{"compound": "Ta3B4", "space_group": "Immm", "method": "optB88-vdW//rev-vdW-DF2", "remark": "not checked against measurements", "formation energy [eV per atom]": -0.72}
{"compound": "O-site vacancy in 1:3 In:Zn amorphous oxide (cation atomic ratio)", "system": "mean over sites", "method": "HSE06 (relaxed in HSE06)", "remark": "a learned potential made the glass; not checked against measurements", "lowest single-hop barrier (charge +2, the vacancy moves) [eV]": 0.58}
{"compound": "monoclinic hafnium dioxide", "space_group": "P21/c", "system": "Li_Hf, charge -1, atom: Li with 5 O at 1.94 to 2.30 Å, part of the defect", "method": "r2SCAN", "Bader charge of Li (ground state) [e]": 0.88}
{"compound": "native oxide of Co metal (wurtzite CoO(0001) model, 5.7 bridging OH groups per nm²)", "system": "reaction MoCl5 → MoCl5* (between the inhibitors) at a full inhibitor layer of acetic acid (bound by AcOH + OH* → C2H3O2* + H2O; 5.7 per nm²), less one molecule per cell,, 1.40 nm² cell", "method": "optB88-vdW//r²SCAN+rVV10", "remark": "not checked against measurements; its electronic state is in doubt; this method nearly closes the oxide's gap", "reaction energy (from the separated reactants to the adsorbed products) [eV]": -2.09}
{"compound": "amorphous In-Ga mixed oxide with a molar In-to-Ga ratio of 1:1", "system": "Ga atom (bonded to 4 O; 3.36 Å from the defect) at an O vacancy (charge +2; the missing O was bonded to 2 In and 1 Ga; nearest metals In at 2.2 Å, In at 2.4 Å, Ga at 2.8 Å, Ga at 3.1 Å and Ga at 3.4 Å)", "method": "HSE06 on r²SCAN geometries", "remark": "such values missed their lab check; a learned potential made the glass; includes a lasting rearrangement of the glass", "quadrupole coupling C_Q of ⁷¹Ga [MHz]": 20.7}
{"compound": "SiOCH, modeled as methylated amorphous SiO2 with 2.8 Si-CH3 and 1.4 OH per nm²", "system": "H2 adsorbed on a full inhibitor layer of (dimethylamino)trimethylsilane (bound by SiMe3(NMe2) + H* → SiC3H9* + C2H7N; 0.7 per nm²), 1.45 nm² cell", "method": "transition-state theory on rev-vdW-DF2//r²SCAN+rVV10", "remark": "r2SCAN+rVV10 missed its lab check on layers' densities and losses; one patch of a glass that a learned potential made; the slab may have a lower form", "log10 of the rate constant of molecular desorption in s⁻¹ (150 °C)": 11.9, "log10 of the rate constant of molecular desorption in s⁻¹ (250 °C)": 11.8, "log10 of the rate constant of molecular desorption in s⁻¹ (350 °C)": 11.7, "log10 of the rate constant of molecular desorption in s⁻¹ (450 °C)": 11.6}
{"compound": "tetragonal (P42/nmc) HfO2 with Fe on 18.8% of the cation sites and compensating vacancies on 4.69% of the O sites", "system": "stress-free, one quasi-random Hf26Fe6O61 cell", "method": "PBEsol", "remark": "not checked against measurements; the tetragonal cell is distorted, and is tetragonal only on average", "shortest edge of the pseudocubic cell [Å]": 5.022, "middle edge of the pseudocubic cell [Å]": 5.057, "longest edge of the pseudocubic cell [Å]": 5.113}
{"compound": "Al(CH3CH(CH2)CH3)2(dmap) adsorbed on Al/Ni-terminated NiAl(110)", "system": "dmap: 1-dimethylamino-2-propoxide", "method": "rev-vdW-DF2", "zero-point energy change on adsorption [eV]": -0.02, "net Bader charge on the adsorbate [e]": -0.35, "work function change on adsorption (one adsorbate per 1.64 nm²) [eV]": -0.82, "highest harmonic wavenumber of the adsorbate [cm-1]": 3027}
{"compound": "a free-standing (10-10) film of 6 cation layers cut from wurtzite (P63mc) ZnO", "system": "2×1 cell, with 2 × (O replaced by NH) on each face per 34 Å² cell", "method": "LDA on r²SCAN+rVV10 geometries", "remark": "not checked against measurements; unsure, as the film's gap is nearly or fully closed in r2SCAN+rVV10; sensitive to the arrangement of H", "magnitude of the difference between its faces' vacuum levels [eV]": 0.00}
{"compound": "the product complex of the gas-phase ligand exchange In(CH3)3 + SiH2Cl2 → In(CH3)2Cl + SiH2ClCH3", "system": "singlet", "method": "ωB97X-D3(BJ)", "entropy at 298 K and 1 bar relative to the separated reactants [J/(mol K)]": -162.4, "In-Cl distance (additional bond between the two reactants) [Å]": 2.82, "In-Cl Mayer bond order (additional bond between the two reactants)": 0.23, "total Hirshfeld charge on the first reactant's atoms [e]": 0.16}
{"compound": "substitutional Ge at the Nb site 0.7 Å below the Si-terminated NbSi2(10-12) surface", "system": "Ge relaxes off the site", "method": "BEEF-vdW on rescaled rev-vdW-DF2 geometries", "remark": "the same calculation in rev-vdW-DF2 missed its lab check on pure metals; a host atom moved far off its site", "substitution energy (Ge taken from solid Ge, Nb returned to solid Nb) [eV]": 1.87, "segregation energy (from the like site 4.1 Å deep, negative if this site is favored) [eV]": -2.61}
{"compound": "indium gallium zinc oxide", "space_group": "R3m", "system": "Ca_In", "method": "HSE06", "remark": "this charge state isn't settled", "distance from the Ca atom to its nearest neighbour, O (charge +1) [Å]": 2.19, "displacement of the Ca atom from the lattice site (charge +1) [Å]": 0.35, "distance from the Ca atom to its nearest neighbour, O (charge -1) [Å]": 2.31, "displacement of the Ca atom from the lattice site (charge -1) [Å]": 0.01}
{"compound": "interstitial B at the Σ5 (310)[001] symmetric tilt grain boundary in L12 Al3Sc", "system": "one solute atom per 1.06 nm²", "method": "RPBE", "remark": "not checked against measurements", "Rice-Wang change in the work of separation per solute atom (negative if embrittling) (solute left where the cleavage finds it) [eV]": 0.34}
{"compound": "aqueous reaction H3PO4 + H8O12Si4 (SMILES O[Si]1(O)O[Si](O)(O)O[Si](O)(O)O[Si](O)(O)O1) → Si(OH)2(OP(O)(OH)2)(OSi(OH)2(OSi(OH)2(OSi(OH)3)))", "system": "undissociated molecules at 1 mol/L in pure water, no explicit solvent", "method": "PBE0-D3(BJ)/SMD//B3LYP-D4", "remark": "checked against only a few measurements", "Gibbs energy of reaction at 25 °C [kJ/mol]": -8.1}
{"compound": "Σ31 (7-32)[11-2] symmetric tilt grain boundary in bcc Nb", "method": "r2SCAN", "remark": "not checked against measurements", "work of separation to the crystal's plain, relaxed faces [J/m²]": 3.99, "work of cleaving the perfect crystal on the boundary's planes [J/m²]": 5.03}
{"compound": "α-Ga2O3", "space_group": "R-3c", "system": "Fe on Ga's site, neutral, 5 unpaired electrons, 1e20 defects/cm³", "method": "HSE06 (partly with r²SCAN force constants) + T-matrix and Boltzmann transport", "remark": "the same calculation in r2SCAN missed its lab check; leaves out scattering by the defect's spin or reorientation", "mean phonon-defect scattering rate (1.5 THz) [ns⁻¹]": 0.038, "mean phonon-defect scattering rate (2 THz) [ns⁻¹]": 0.13, "mean phonon-defect scattering rate (3 THz) [ns⁻¹]": 0.85, "mean phonon-defect scattering rate (4 THz) [ns⁻¹]": 3.5, "mean phonon-defect scattering rate (6 THz) [ns⁻¹]": 2.9, "mean phonon-defect scattering rate (8 THz) [ns⁻¹]": 7.9}
{"compound": "near-interfacial V_O in an amorphous HfO2/InGaZn4O7 bilayer, both layers amorphous", "system": "6.6 Å into the amorphous InGaZn4O7 from interface 2, total charge +1, reaction: H in the O vacancy → the vacancy + H on a nearby anion", "method": "HISS", "remark": "one path at one site in one model; an end point may not be fully relaxed; the path dips below its start; not checked against measurements", "forward barrier [eV]": 1.39}
{"compound": "a-Si3N4 with 4.3 NH2/nm² and 4.3 NH/nm²", "system": "reaction N-H* + SiH(NMe2)3 → N-Si(NMe2)3* + H2 (SiH(NMe2)3 = tris(dimethylamino)silane), 1.16 nm² cell", "method": "r²SCAN+rVV10", "remark": "this method missed its lab check on barriers; its edge-sharing tetrahedra may be unusually reactive; one patch of a glass that a learned potential made; the adsorbed and transition states count from slightly different forms of the surface; the slab has a lower form", "activation barrier (from the adsorbed state) [eV]": 1.84}
{"compound": "OH/H-terminated Ge(100)-(2×1) (one of each per dimer, all OH on the same side of the dimer row)", "system": "band of the skeletal bend at Mo bonded to Cl and three O (mixed with the skeletal bend at Ge bonded to three Ge and O; the lower in wavenumber of 2 such; one mode per cell) at the reacting site after the step O-H* + MoO2Cl2 → O-MoO2Cl* + HCl, 1.3 nm² cell", "method": "r²SCAN+rVV10", "remark": "the product may have lower forms", "share of the named motion in the band [%]": 56}
{"compound": "TiO2:Lu,F (rutile, 1 Lu_Ti + 1 F_O in 8 f.u.)", "system": "lowest arrangement found, stress-free, space group Imm2, the ideal rutile cell's axes a ≤ b", "method": "PBEsol on r²SCAN+rVV10 geometries", "remark": "not checked against measurements", "mean Born effective charge of Lu along a [e]": 3.93, "mean Born effective charge of Lu along b [e]": 3.93, "mean Born effective charge of Lu along c [e]": 5.03, "mean Born effective charge of Ti along a [e]": 5.89, "mean Born effective charge of Ti along b [e]": 5.89, "mean Born effective charge of Ti along c [e]": 6.93}
{"compound": "polar orthorhombic (Pca21) HfO2 with Sr on 3.12% of the cation sites and compensating vacancies on 1.56% of the O sites", "system": "(001) film at -2% biaxial strain, one quasi-random Hf31SrO63 cell, uniform polarization reversal with oxygen crossing the cation planes, through Pbcm", "method": "r2SCAN", "remark": "not checked against measurements", "switching barrier [meV per formula unit]": 152.4, "energy of the reversed state relative to the start, with the dopants left in place [meV per formula unit]": -0.1, "spontaneous polarization (half the charge switched along c) [μC/cm²]": 65.5}
{"compound": "the gas-phase dissociation WOCl4(SMe2) → WOCl4 + Me2S", "method": "ωB97M-V//ωB97X-D3(BJ)", "remark": "not checked against measurements", "bond dissociation energy at 0 K [eV]": 0.74}
{"compound": "silicon", "system": "W_Si, neutral, 2 unpaired electrons, 1e20 defects/cm³", "method": "HSE06 (partly with r²SCAN force constants) + T-matrix and Boltzmann transport", "remark": "the same calculation in r2SCAN missed its lab check; leaves out scattering by the defect's spin or reorientation; from a small supercell, whose images affect the defect strongly", "mean phonon-defect scattering rate (1 THz) [ns⁻¹]": 1.4, "mean phonon-defect scattering rate (1.5 THz) [ns⁻¹]": 16, "mean phonon-defect scattering rate (2 THz) [ns⁻¹]": 570, "mean phonon-defect scattering rate (3 THz) [ns⁻¹]": 73, "mean phonon-defect scattering rate (4 THz) [ns⁻¹]": 150, "mean phonon-defect scattering rate (6 THz) [ns⁻¹]": 120}
{"compound": "wurtzite Al0.86Sc0.14N(0001) film sandwiched between two Pt(111) electrodes under short-circuit boundary conditions", "system": "8 cation planes thick, ordered alloy with zigzag chains of the rarer cation, fcc Pt strained to fit the film, abrupt single-domain model, at the interface that the polarization points toward", "method": "r²SCAN+rVV10", "remark": "not checked against measurements", "areal density of contacts from the film's Al to the electrode's Pt [per nm²]": 16.4, "shortest length of contacts from the film's Al to the electrode's Pt [Å]": 2.48, "mean length of contacts from the film's Al to the electrode's Pt [Å]": 2.71, "areal density of contacts from the film's Sc to the electrode's Pt [per nm²]": 4.9, "shortest length of contacts from the film's Sc to the electrode's Pt [Å]": 2.72, "mean length of contacts from the film's Sc to the electrode's Pt [Å]": 2.89}
{"compound": "F⁻-induced Ge–N scission under aqueous conditions in the Ge(OH)3-NHGe(OH)3 cluster model of an oxidized germanium nitride surface", "system": "3 further explicit waters, etchant at 1 mol/L, associative path", "method": "PBE0-D3(BJ)/SMD//B3LYP-D4", "remark": "this method missed its lab check", "Gibbs energy of the fourth transition state relative to the separated reactants (Ge-N breaks, 25 °C) [kJ/mol]": 32.6, "Gibbs energy of the product complex relative to the separated reactants (25 °C) [kJ/mol]": -9.1}
{"compound": "the reaction CH3NH* → CH3N* + H* on Ir(111)", "method": "RPBE//rev-vdW-DF2", "activation barrier from the adsorbed reactant [eV]": 0.97}
{"compound": "amorphous multicomponent oxide with In, Ga and Zn cations in a mole ratio of 2:1:2", "system": "O atom (bonded to 2 In and 2 Zn; 2.64 Å from the defect) at an O vacancy (charge +2; the missing O was bonded to 3 In; nearest metals In at 2.2 Å, In at 2.9 Å, In at 3.0 Å, Zn at 3.1 Å and Ga at 3.6 Å)", "method": "r2SCAN", "remark": "not checked against measurements; a learned potential made the glass; without the cell's charged background, about 0.2 eV higher per unit of positive charge; with the core hole its sign may differ", "initial-state O 1s binding-energy shift (relative to its element's mean in the defect-free film) [eV]": 0.31, "initial-state O 1s binding-energy shift (relative to the same atom without the defect) [eV]": -0.01}
{"compound": "the aqueous equilibrium [CrO3Cl]⁻ + Cl⁻ + H⁺ ⇌ [CrO2Cl2(OH)]⁻", "method": "r²SCAN-D4/SMD//B3LYP-D4 with no outer waters and a literature proton hydration energy", "remark": "not checked against measurements, and ωB97M-V/SMD's mean absolute error on binding constants is 8.1 log units", "log10 of the equilibrium constant at 25 °C": -8.4}
{"compound": "dissociative attachment process e + CHF3 → F⁻ + CHF2 in the gas phase", "method": "PBE0-D3(BJ)//ωB97X-D3(BJ)", "remark": "not checked against measurements", "thermochemical threshold energy at 0 K [eV]": 2.06}
{"compound": "O interstitial in amorphous In-Zn-O (In:Zn = 1:1)", "system": "at a site where it rests at charge 0 as a peroxide ion, with O bonded to Zn at 1.96 Å, In at 2.13 Å, and O bonded to Zn at 1.92 Å, In at 2.35 Å", "method": "DD-PBE0", "remark": "a learned potential made the glass; not checked against measurements, and a related check on crystals missed; a single hole may be bound too weakly; one site in one model; a lower form of another sort isn't counted", "transition level below conduction band (0/-1) [eV]": 0.68, "transition level below conduction band (-1/-2) [eV]": 1.31, "transition level above valence band (0/-1) [eV]": 1.87, "transition level above valence band (-1/-2) [eV]": 1.24}
{"compound": "monolayer MoS2, with one top S in 16 missing", "system": "etch step HF(g) → F (on 1 Mo) + H (on 2 Mo) (HF splitting its H-F bond, starting over Mo and S), 1.40 nm² cell", "method": "HSE06-D3(BJ)//r²SCAN+rVV10", "remark": "its k-points omit Γ, so the gap may be too wide", "calculated gap of the thin slab with its surface states (before the step) [eV]": 1.68, "highest occupied level of the slab (before the step, relative to vacuum) [eV]": -6.28, "lowest unoccupied level of the slab (before the step, relative to vacuum) [eV]": -4.60, "calculated gap of the thin slab with its surface states (at the transition state) [eV]": 1.80, "calculated gap of the thin slab with its surface states (with the products adsorbed) [eV]": 1.84}
{"compound": "reaction Ti(C6H6)2* → Ti(C6H6)* + C6H6* on Si-terminated C54-TiSi2(111) precovered with 17.6 Si per nm²", "system": "1.82 nm² cell", "method": "rev-vdW-DF2", "remark": "this method missed its lab check on clean surfaces' barriers; the layer is metastable; DFT didn't follow the whole path", "activation barrier from the adsorbed reactant [eV]": 0.97, "energy of the transition state relative to the gas-phase reactant [eV]": -0.34}